{"formula": "bare Ru(0001) surface", "case": "reaction HfCl4 → HfCl3* + Cl* at a full inhibitor layer of trimethylamine (bound by NMe3 → C3H8N* + ½ H2; 3.2 per nm²), 1.57 nm² cell, gas at 10 Pa", "xc": "transition-state theory on rev-vdW-DF2//r2SCAN+rVV10", "remark": "not checked against measurements; from a constrained structure, not a true saddle; the inhibitors move aside, over an unknown barrier; the top may be a constrained point on the way into the layer; with estimated vibrations", "Arrhenius activation energy at 250 °C, relative to the adsorbed state [eV]": 0.21, "log k (base 10, k in s⁻¹) for the surface reaction from the adsorbed state at 250 °C": 10.0, "log10 of the backward rate constant (s⁻¹) at 250 °C": -1.0, "log10 of the probability of reaction per gas-surface collision at 250 °C": -3.9}
{"formula": "amorphous SiO2 with 4.1 OH per nm²", "case": "reaction O-H* + SiMe(NMe2)3 → O-SiMe(NMe2)2* + HNMe2 (SiMe(NMe2)3 = tris(dimethylamino)(methyl)silane), 1.45 nm² cell, gas at 10 Pa", "xc": "transition-state theory on rev-vdW-DF2//r2SCAN+rVV10", "remark": "this method missed its lab check on sticking probabilities; one patch of a glass that a learned potential made; the slab has a lower form", "Arrhenius activation energy at 250 °C, relative to the adsorbed state [eV]": 0.88, "log k (base 10, k in s⁻¹) for the surface reaction from the adsorbed state at 250 °C": 3.7, "log10 of the backward rate constant (s⁻¹) at 250 °C": 0.0, "log10 of the probability of reaction per gas-surface collision at 250 °C": -6.2}